Calculations on a single Ag adatom on Au(111) with r2SCAN+rVV10 (remark: this method missed its lab check on barriers) yield a hopping diffusion barrier in the easiest direction of 0.087 eV. With DFT (PBEsol), we obtain for a single Ni atom adsorbed on the Ag(111) surface at a biaxial tensile strain of 3% (remark: not checked against measurements) a hopping diffusion barrier in the easiest direction of 0.070 eV. With DFT (PBEsol), we obtain for a single Au atom adsorbed on the Rh(111) surface at a biaxial tensile strain of 1.5% (remark: not checked against measurements) a hopping diffusion barrier in the easiest direction of 0.144 eV. With RPBE, we obtain for an adsorbed Pt monomer on compressively strained Mo(110) (3%, biaxial) (remark: not checked against measurements) a hopping diffusion barrier in the easiest direction of 0.516 eV. With r2SCAN+rVV10, we obtain for a single Cl adatom on Hf(0001) (remark: this method missed its lab check on barriers; the program warned about an electronic state; the slab's magnetism may be an artefact) a hopping diffusion barrier in the easiest direction of 0.295 eV.